Simulation summary

We ran HSE06 on TiTaGe (Pmmn) and found that its calculated energy gap is 0.00 eV.
We ran LDA on LuO<sub>6</sub>SbZr (P312) (remark: doubtful) and found that its hole effective mass m<sub>h</sub>* harmonically averaged over directions is 2.156 m_e.
When BeCd<sub>2</sub>O<sub>3</sub> (Imm2) is calculated with MACE-MPA-0 (machine-learned potential), the cell volume per atom is 12.8 Å³ per atom.
When Mg<sub>4</sub>RbSb<sub>3</sub> (P4/mmm) is calculated with PET-OMat-S (machine-learned potential) (remark: without LO-TO splitting), the highest Γ-point phonon frequency is 263 cm⁻¹.
We ran HSE06 on ordered BaLaCuS<sub>2</sub>Te<sub>0.5</sub>Se<sub>0.5</sub> (Amm2) and found that its formation enthalpy is -1.84 eV atom⁻¹.
When As<sub>7</sub>P<sub>5</sub>Ru<sub>3</sub> (P1) (+2% [010] uniaxial strain) is calculated with PBEsol, the cell volume per atom is 17.5 Å³ per atom.
When Cu<sub>3</sub>Zn (P6<sub>3</sub>/mmc) is calculated with r2SCAN, the phonon-limited basal-plane resistivity at 300 K is 3.470 μΩ cm, the e-ph resistivity at 300 K (I ∥ c) is 2.571 μΩ cm, the dimensionless electron–phonon coupling λ<sub>el</sub>-ph is 0.201 and the average distance an electron travels between collisions at 300 K is 26.66 nm.
We ran r2SCAN on Hg3SSe2 (P3m1) (-2.4% uniaxial strain along [11-20]) and found that its avg. transverse strain ε<sub>T</sub> is 0.883 %.
When GaNi<sub>2</sub>Pd (P4/mmm) (+1.6% equibiaxial strain in (110)) is calculated with PBEsol, the cell volume per atom is 12.4 Å³ per atom.
We ran r2SCAN on AgBr<sub>6</sub>LiPb<sub>2</sub> (R3) (using the LiAgPb<sub>2</sub>Cl<sub>6</sub> cell parameters) (remark: without LO-TO splitting) and found that its highest Γ-point phonon frequency is 310 cm⁻¹.
We ran PET-OMAD-S (machine-learned potential) on AlCaGa<sub>2</sub>Zn (I-4m2) and found that its formation enthalpy is -0.39 eV atom⁻¹.
When Al7As6Sb (R3m) is calculated with r2SCAN, the formation enthalpy is -0.56 eV atom⁻¹.